DFT results

Fm-3m Cu(110) on Im-3 IrAs3(110)
functional: r²SCAN+rVV10 with HSE06 band edges
remark: this method failed a lab check: a barrier's change between two metals on one substrate
E$_{c}$ − E$_{F}$ at the interface: 1.12 eV
E$_{F}$ − E$_{v}$ at the interface: -0.388 eV

film of ZrTe(11$\bar{2}$0) [P$\bar{6}$m2] on MgF$_{2}$(110) [P4$_{2}$/mnm]
functional: r²SCAN+rVV10 with HSE06 band edges
remark: this method failed a lab check: a barrier's change between two metals on one substrate
E$_{c}$ − E$_{F}$ at the interface: 1.75 eV
E$_{F}$ − E$_{v}$ at the interface: 7.88 eV

tetragonal Er$_{2}$Ga$_{2}$Mg [P4/mbm, no. 127], (301) slab
functional: r2SCAN meta-GGA
surface formation energy: 1.33 J m-2

NiSi$_{2}$(111) [Fm$\bar{3}$m] on top of Cu$_{2}$O(111) [Pn$\bar{3}$m]
functional: r²SCAN+rVV10
remark: this method failed a lab check: work of separation
work of interfacial separation: 2.15 J m-2

cubic GeSi$_{7}$ [P$\bar{4}$3m, no. 215]
functional: an estimate of the branch point (r²SCAN)
branch-point energy relative to the valence band maximum: -0.06 eV

SiC(110) [F$\bar{4}$3m] with a Cu$_{2}$GeS$_{3}$(010) [Cc] overlayer
functional: r²SCAN+rVV10 with HSE06 band edges
VBO (film − the substrate): 1.21 eV
CBO (film − the substrate): 0.212 eV

β-Al$_{0.25}$In$_{0.25}$Ga$_{1.5}$O$_{3}$–β-AlIn$_{0.5}$Ga$_{0.5}$O$_{3}$ heterointerface on a (001) β-AlIn$_{0.5}$Ga$_{0.5}$O$_{3}$ substrate
functional: a dielectric-dependent hybrid + SOC
remark: this method failed a lab check: barrier for holes
VBO (first layer − the second layer): 0.0452 eV

InAs–In$_{0.25}$Al$_{0.25}$Ga$_{0.5}$As heterointerface on a (001) In$_{0.625}$Al$_{0.375}$As substrate
functional: HSE06 + SOC
CBO (second layer − the first layer): 0.495 eV
VBO (first layer − the second layer): 0.127 eV
computed band gap E$_{g}$ of the first layer: 0.319 eV
computed band gap E$_{g}$ of the second layer: 0.941 eV